{"compound": "YTi2Co2", "space_group": "I4/mmm", "system": "point defect Cu_{Co}, 1 out of 10", "method": "LDA", "remark": "doubtful: it includes the strain energy of another functional's geometry", "substitution energy [eV]": 0.8}
{"compound": "InAl2BP4", "space_group": "Pm", "system": "neutral In-on-B antisite, 32-atom cell", "method": "r2SCANh", "computed widest gap near the Fermi level [eV]": 1.623, "computed gap between filled and empty levels [eV]": 1.623}
{"compound": "TeS2", "space_group": "C2", "method": "HSE06+D3", "mean spacing of the layers [Å]": 4.222}
{"compound": "Cu3FeS4", "space_group": "I-42m", "method": "HSE06", "largest spin moment on one atom [μB]": 3.714}